First-principles data

According to MACE-MPA-0 (machine-learned potential), LuZrNO2 in Imma has a lowest optical phonon at the zone centre (negative if imaginary) of -190.3 cm⁻¹.
At the HSE06 level, CsCl3 in R-3m shows a theoretical smallest direct gap of 4.232 eV.